formula, system, theory, remark, "insertion energy at the most favorable site (from the gas phase, negative when bound, median across 5 cells) [eV]", "solution energy E_sol including ZPE at the lowest-energy site (vs. the free gas, negative = bound, median of 5 cells) [eV]"
regular-density glassy SiO2 (structure created by bond switching), one CO2 molecule, r2SCAN+rVV10, not checked against measurements; the glass is a bond-switching model, -0.49, -0.48